Simulation summary

regular O atom near the interface of SiO2 on Si0.5Ge0.5(001) strained to Si, 0.5 Å into the amorphous SiO2 from interface 2, total charge +1, reaction: H in a bond of the channel → H on the interface's O by r2SCAN (remark: one path at one site in one model; more than one step, with one saddle converged; not checked against measurements) -> forward reaction barrier 1.37 eV, reverse energy barrier 1.00 eV
gas-phase ion-pair formation e⁻ + SiMe2(NMe2) → SiMe2⁻ + NMe2⁺ (rearranged) + e⁻ by B2GP-PLYP-D3(BJ)//ωB97X-D3(BJ) (remark: not checked against measurements) -> reaction threshold energy from thermochemistry at 0 K 8.28 eV